Simulation summary

formula; symmetry; functional; εs
AsLiO2; P2_1, #4; r2SCAN; 7
C2LiLuN4; C2/m, #12; r2SCAN; 14
ordered Rb0.5Na0.5TaO3; R3m, #160; r2SCAN; 152
AgBr4KNa2; P4/mmm, #123; r2SCAN+rVV10; 15